An O atom (neighbours Ga at 1.77 Å (which has 3 O), In at 2.18 Å (5 O), In at 2.21 Å (5 O); 2.66 Å from the defect) at an O vacancy (charge +2; the missing O was bonded to 1 In, 1 Ga and 2 Zn; nearest metals Ga at 2.4 Å, In at 2.5 Å, Zn at 2.5 Å, Zn at 2.8 Å and Ga at 3.2 Å) in low-density non-crystalline InGaZnO4 (mass density 5.53 g/cm³) was studied in LAK ΔSCF on r²SCAN geometries (remark: not checked against measurements; a learned potential made the glass; without the cell's charged background, about 0.2 eV higher per unit of positive charge), where its O 1s BE shift vs. mean O BE of the defect-free film equals 0.37 eV.